{"formula": "Cu₂ZrS₃", "case": "substitutional I impurity at the S site (I(S)) (next to 2 Cu and 2 Zr) in a sheet, site fraction 1/18", "xc": "GAM", "remark": "doubtful", "work function Φ [eV]": 4.5}
{"formula": "Ti₃Fe₄Ga", "sg": "No. 123", "case": "(110) face, 10.3 Å slab", "xc": "DFT (PBEsol)", "DOS near E_F (about ±0.2 eV) [states/eV per atom]": 0.866, "DOS spin polarization near E_F [%]": -43.35, "highest spin magnetic moment among all atomic sites [Bohr magnetons]": 1.590}